When the reaction SiH3CH3(g) → SiH2CH3* + H* (dissociative adsorption) at the two atoms of one dimer (bare Ge and bare Ge) on Cl-terminated Ge(001)-(2×1) except at the reaction site (lateral cell area of 2.56 nm²) is calculated with r2SCAN+rVV10, the product-state bond length of the newly formed Si–Ge bond is 2.40 Å and the product-state bond length of the newly formed H–Ge bond is 1.53 Å. When the reaction SiHCl3(g) → SiHCl2* + Cl* (dissociative adsorption; SiHCl2 goes to the Ge atom and Cl to the Si atom) at the two atoms of one dimer (bare Si and bare Ge) on H-terminated Si(001)-(2×1) except at the reaction site (lateral cell area of 2.36 nm²) is calculated with r2SCAN+rVV10, the product-state bond length of the newly formed Si–Ge bond is 2.38 Å and the product-state bond length of the newly formed Cl–Si bond is 2.08 Å.